Simulation summary

NaLiZnGeSe4 (Pc) by DFT (PBEsol) (remark: doubtful: the cell and its end members may not have kept one structure) => ΔE_mix vs. Pc Li2ZnGeSe4 and Pc Na2ZnGeSe4 22.59 meV/atom